Crystal & System & Theory & Remark & Result \\
\hline
C-doped antipolar orthorhombic Pbca ZrO$_2$ with 3.12% of the cation sites occupied by C & zero stress, one Zr$_{31}$CO$_{64}$ special quasirandom structure (SQS) & r2SCAN+rVV10 & - & volume per cation 33.72 Å3 \\
TS3 for Ge–Si cleavage by HF in the SiGe cluster model Ge(SiH$_3$)(OH)$_2$-SiH$_3$ in aqueous solution & 3 further explicit waters, etchant at 1 mol/L, associative path; at this point: 2 H transfers & ωB97M-V/SMD//B3LYP-D4 & - & q$_{IAO}$(central Ge) 1.37 e; charge of the departing Si atom in the intrinsic atomic orbital basis -0.07 e \\
H (interstitial) at the C54-TiSi$_2$ (113) twin GB & areal solute density 1.4 atoms/nm², lattice parameters ordered a < b < c & r2SCAN + Landauer transport & this method missed its lab check on pure metals' clean boundaries; may not be converged & impurity-induced excess boundary resistance (resistance × area) 0.060 fΩ m²; RA 1.74 fΩ m²; R̄ 51.1 %; area-normalized Landauer conductance 0.2942 ×10¹⁵ S/m² \\
hydroxylated α-cristobalite SiO$_2$(101) (single silanols, 4.9 OH/nm²) & C atom (in C7H20HfN3; bonded to 2 H, N and C; one of 2 alike) of the adsorbed product of the step O-Hf(NEtMe)3* + MeNH2 → O-Hf(NHMe)(NEtMe)2* + HNEtMe (earlier: Hf(NEtMe)4 binds at O-H and loses NEtMe as HNEtMe), θ = 0.61 nm⁻² & PBEsol ΔSCF on r2SCAN+rVV10 geometries & its lab check passed, but had no case like this; the product may have lower forms & C 1s core ionization energy (relative to the vacuum level of the surface with no adsorbate, calibrated using one experimental peak) 290.64 eV \\
the reaction CHC* + O* → C2* + OH* on Mo(111) & - & rev-vdW-DF2 & - & stretched C-H bond length in the TS geometry (bond breaking) 1.42 Å; TS H···O distance (bond formation) 1.35 Å; modulus of the imaginary harmonic frequency of the transition structure on a rigid slab 1456 cm-1; Bader charge on the adsorbate in the transition state (net) -2.44 e; ZPE correction to E$_a$,fwd -0.09 eV \\
clean Ru(0001) & reaction Ru(tmm)(CO)3 → C7H5O3Ru* + H* (by C-H scission; Ru(tmm)(CO)3 = tricarbonyl(trimethylenemethane)ruthenium) at a full inhibitor layer of pentanenitrile (bound by BuCN → C5H8N* + ½ H2; 2.5 per nm²), slab cell with a surface area of 1.57 nm² & r2SCAN+rVV10 & - & Bader partial charge on the reacting C atom in the transition-state structure -0.29 e; Bader partial charge on the reacting H atom in the transition-state structure -0.02 e \\
the reactant complex of the gas-phase ligand exchange SnCl2 + Al(CH3)3 → Sn(CH3)Cl + Al(CH3)2Cl & singlet & PBE0-D3(BJ)//ωB97X-D3(BJ) & not checked against measurements & enthalpy at 298 K with respect to the infinitely separated reactants -24.4 kJ/mol \\
La in place of Hf at the 180° domain wall on (010) in polar orthorhombic (Pca21) HfO2 & with the tetragonal pattern kept and the polar layers in register, charge -1, defect at (0, 0, 0) of the non-polar parent's cell, one defect per 53 Å² of wall & HSE06 on r2SCAN+rVV10 geometries & not checked against measurements; uncorrected for its images' field, which can attract the wall & E$_{bind}$ (defect–wall, positive when attractive) 0.216 eV; magnitude of the defect energy difference between the two domains 0.002 eV \\